HSE06 run on GaAlAg₂Te₄ (Pc) (remark: doubtful: it includes the strain energy of another functional's geometry) finished: mixing enthalpy with respect to Pmn21 AgAlTe₂ and Pmn21 AgGaTe₂ = 0.039 meV/atom